Calculations on orthorhombic TaSi$_{4}$CGe$_{4}$ (space group #44) with r²SCAN yield a volume of 19.3 Å³/atom.